{"compound": "D019 Ir3Mo", "system": "-0.75% biaxial strain parallel to (0001)", "method": "PBEsol", "frequency of the lowest Γ-point optical mode (negative values denote imaginary frequencies) [1/cm]": 108.9}
{"compound": "GaAu2Hf", "space_group": "#123", "method": "r2SCAN", "formation energy from the elements [eV atom⁻¹]": -0.32}
{"compound": "ZnMgGe2As4", "space_group": "#82", "method": "PBEsol", "mean atomic volume [Å³/atom]": 23.5}
{"compound": "SnLu2N", "space_group": "#166", "method": "r2SCAN", "resistivity ρ at 300 K [μΩ-cm]": 22.2}
{"compound": "Pb2Al2KCs", "space_group": "#99", "system": "using the CsKIn2Pb2 cell parameters", "method": "SCAN+rVV10", "remark": "doubtful", "D(E) averaged from about 0.2 eV below to about 0.2 eV above EF [states/eV per atom]": 0.325}
{"compound": "AlGaSc2N4", "space_group": "#123", "method": "PBEsol", "mean atomic volume [Å³/atom]": 10.2}
{"compound": "Cu2NiCo", "space_group": "P4/mmm", "method": "PBEsol", "vL (polycrystal) [km s⁻¹]": 5.508, "transverse sound velocity vt of the polycrystalline aggregate [km s⁻¹]": 2.680, "elastic Debye temperature θD [K]": 404.6}
{"compound": "CdAg2SiSTe3", "space_group": "#8", "method": "TM", "orientationally averaged effective hole mass (harmonic average) [m_0]": 0.558}
{"compound": "CaSiSeO6", "space_group": "#149", "method": "SOGGA11", "mean electronic dielectric constant ε∞": 3.236, "direction-averaged n(0)": 1.799, "birefringence n∥ − n⊥ relative to the optic axis": -0.184}
{"compound": "Ti3TaC2", "space_group": "#6", "system": "using the HfTi3C2 cell parameters", "method": "N12", "D(E) averaged from about 0.2 eV below to about 0.2 eV above EF [states/eV per atom]": 0.746}
{"compound": "VPtAl2", "space_group": "P4/mmm", "method": "LDA (VWN)", "D(E) averaged from about 0.2 eV below to about 0.2 eV above EF [states/eV per atom]": 0.683, "mean Fermi speed [10⁵ m/s]": 3.288}
{"compound": "InSiS3", "space_group": "P-31m", "system": "-1% biaxial strain in the (0001) plane", "method": "DD-r2SCANH", "calculated bandgap [eV]": 2.85}
{"compound": "LiVZr", "space_group": "#129", "system": "pressure: 2.5 GPa", "method": "PBEsol", "mean atomic volume [Å³/atom]": 17.3}
{"compound": "Ba3AsBr3", "space_group": "Pm-3m", "method": "HSE06", "calculated bandgap [eV]": 1.60}
{"compound": "RhAg4", "space_group": "I4/m", "system": "-2.4% uniaxial strain along [001]", "method": "PBEsol", "remark": "without LO-TO splitting", "highest optical phonon frequency at Γ [1/cm]": 181}
{"compound": "PbCdSTe", "space_group": "R3m", "method": "LDA", "average electron effective mass [m_0]": 0.14}